DFT results

* NbNi2Pd3 (Cmmm): DFT (r2SCAN) reflectivity (450 nm) 64 %, reflectivity (550 nm) 62 %, reflectivity (633 nm) 60 %, reflectivity (650 nm) 60 %